Calculated properties

Task: estimate the GFN1-xTB (tight binding) result for GeSi6Sn (Amm2) (-1.6% uniaxial deformation along [010]).
Answer: energy relative to the unstrained cell 1.917 meV/atom and uniaxial stress, positive in tension -1.703 GPa

Task: estimate the PBE+D3(BJ) result for CdMgO6Sn2 (R3) (+5.4% shear deformation between [11-20] and [0001]).
Answer: energy relative to the unstrained cell 5.362 meV/atom and shear stress 2.535 GPa

Q: What does PET-OMat-S (machine-learned potential) give for rock salt NZr (Fm-3m) (+1% uniaxial deformation along [111])?
A: The energy relative to the unstrained cell is 0.988 meV/atom and the uniaxial stress, positive in tension is 2.609 GPa.

Task: estimate the r2SCAN+D3(BJ) result for AlPS4 (I222) (under biaxial strain of +2.4% in the (001) plane, other dimensions fixed).
Answer: energy relative to the unstrained cell 5.931 meV/atom and mean in-plane stress, positive in tension 1.674 GPa

Task: estimate the PET-OMat-S (machine-learned potential) result for FeO6OsSr2 (Fm-3m) (+3% equibiaxial strain in (111)).
Answer: energy relative to the unstrained cell 18.72 meV/atom and mean in-plane stress, positive in tension 7.845 GPa

Task: estimate the PBEsol result for BiGe2SbTe5 (Cm) (+1.6% equibiaxial strain in (001)).
Answer: energy relative to the unstrained cell 4.398 meV/atom and mean in-plane stress, positive in tension 1.459 GPa

Q: What does AM05 give for Ge5Si3 (P3m1) (+3% biaxial strain in the (0001) plane, other dimensions held)?
A: The energy relative to the unstrained cell is 22.54 meV/atom and the mean in-plane stress, positive in tension is 5.093 GPa.

Task: estimate the SevenNet-l3i5 (machine-learned potential) result for Cd5SeTe4 (I4/mmm) (+1% uniaxial deformation along [110]).
Answer: energy relative to the unstrained cell 0.473 meV/atom and uniaxial stress, positive in tension 0.533 GPa

Task: estimate the PBEsol result for Ag2BaGeS4 (I-42m) (under biaxial strain of +3% in the (001) plane, other dimensions fixed).
Answer: energy relative to the unstrained cell 17.63 meV/atom and mean in-plane stress, positive in tension 3.952 GPa

Task: estimate the EAM (force field) result for dhcp Al (under biaxial strain of +3% in the (0001) plane, other dimensions fixed).
Answer: energy relative to the unstrained cell 16.53 meV/atom and mean in-plane stress, positive in tension 4.861 GPa

Task: estimate the PET-OMAD-S (machine-learned potential) result for C3Hf4N3Ti2 (Pm) (+2.25% shear deformation between [001] and [010]).
Answer: energy relative to the unstrained cell 3.351 meV/atom and shear stress 4.265 GPa

Task: estimate the PBEsol result for CdS (P63/mmc) (ε = +2% along [11-20], all other strain components zero).
Answer: energy relative to the unstrained cell 2.146 meV/atom and uniaxial stress, positive in tension 2.037 GPa

Q: What does MACE-MPA-0 (machine-learned potential) give for a sheet of VSnS2Se2 (-1.5% uniaxial strain in its plane, at right angles to a shortest lattice vector)?
A: The energy relative to the unstrained cell is 1.359 meV/atom and the uniaxial stress, positive in tension is -0.762 N/m.

Q: What does LDA give for ZnCd2Hg3S3Te3 (Cm) (-1% biaxial strain in the (001) plane)?
A: The energy relative to the unstrained cell is 1.670 meV/atom and the mean in-plane stress, positive in tension is -0.969 GPa.

Task: estimate the MACE-MPA-0+D3(BJ) (machine-learned potential) result for tetragonal HfO3Sr (I4/mcm) (-0.75% equibiaxial strain in (001)).
Answer: energy relative to the unstrained cell 1.454 meV/atom and mean in-plane stress, positive in tension -2.297 GPa

Q: What does PET-OMat-S (machine-learned potential) give for HfN3Zr2 (P-3m1) (+1% uniaxial deformation along [11-20])?
A: The energy relative to the unstrained cell is 1.450 meV/atom and the uniaxial stress, positive in tension is 3.803 GPa.

Task: estimate the PBE result for α-quartz SiO2 (P3221) (-4.5% biaxial strain in the (0001) plane).
Answer: energy relative to the unstrained cell 15.06 meV/atom and mean in-plane stress, positive in tension -4.590 GPa

Task: estimate the EAM (force field) result for AgAl3Cu2 (Fmm2) (+1.6% equibiaxial strain in (001)).
Answer: energy relative to the unstrained cell 2.140 meV/atom and mean in-plane stress, positive in tension 1.306 GPa

Q: What does PET-OMat-S+D3(BJ) (machine-learned potential) give for Sb2Se2Te (R3m) (-1% biaxial strain in the (0001) plane)?
A: The energy relative to the unstrained cell is 0.997 meV/atom and the mean in-plane stress, positive in tension is -0.594 GPa.

Task: estimate the rigid-ion Morse (force field) result for Ba2ZrSnO6 (P4/mmm) (+3% biaxial strain in the (100) plane, other dimensions held).
Answer: energy relative to the unstrained cell 29.58 meV/atom and mean in-plane stress, positive in tension 10.02 GPa

Q: What does PET-OMat-S+D3(BJ) (machine-learned potential) give for a free-standing 2D crystal of BiIO (uniaxial strain of +3% parallel to the shortest primitive vector, no Poisson relaxation)?
A: The energy relative to the unstrained cell is 5.928 meV/atom and the uniaxial stress, positive in tension is 2.351 N/m.

Task: estimate the EAM (force field) result for AgAlCuPt (Pmmm) (-1% uniaxial deformation along [010]) (remark: doubtful: it relaxed to a cell whose proportions differ from the given one's by over 8%).
Answer: energy relative to the unstrained cell 0.435 meV/atom and uniaxial stress, positive in tension -0.950 GPa

Q: What does PBEsol give for Ag3BO3 (R32) (ε = +2.4% along [0001], all other strain components zero)?
A: The energy relative to the unstrained cell is 1.293 meV/atom and the uniaxial stress, positive in tension is 1.685 GPa.

Task: estimate the SevenNet-0 (machine-learned potential) result for ClCu3S3Te (R3m) (-0.5% equibiaxial strain in (11-20)).
Answer: energy relative to the unstrained cell 0.174 meV/atom and mean in-plane stress, positive in tension -0.284 GPa